First-principles data

1. Tm₅Ge₃C (P6₃/mcm, hexagonal): r²SCAN volume-normalised absorption cross-section of a small spherical particle in water over 400–700 nm 15 μm²/μm³, volume-normalised absorption cross-section of a small spherical particle in water over 700–1350 nm 6.0 μm²/μm³
2. SrHf2S4 (Cmcm): r²SCAN volume-normalised absorption cross-section of a small spherical particle in water over 400–700 nm 13 μm²/μm³, volume-normalised absorption cross-section of a small spherical particle in water over 700–1350 nm 13 μm²/μm³